First-principles data

| Compound | Symmetry | Case | Functional | Remark | Result |
|---|---|---|---|---|---|
| Ba3Mg6Pt3Ag2Au | Fmm2 | +1.5% biaxial strain in the (010) plane | HSE06 | doubtful: the average over energy may be far from the value at the Fermi level itself, and can even change the other way | D(E) averaged from about 0.4 eV below to about 0.4 eV above EF 0.374 states/eV per atom |
| Cu2STe | R3m | at 3 GPa | PBEsol | - | D(E) averaged from about 0.4 eV below to about 0.4 eV above EF 0.647 states/eV per atom |
| In4Al3N2Sb5 | R3m | - | LDA | - | D(E) averaged from about 0.4 eV below to about 0.4 eV above EF 0.144 states/eV per atom |
| Fe3PtPdNi7 | Pmmm | - | BEEF-vdW | - | D(E) averaged from about 0.4 eV below to about 0.4 eV above EF 0.942 states/eV per atom; electron spin polarization in an energy window around EF -64.27 %; largest on-site spin moment 2.984 Bohr magnetons |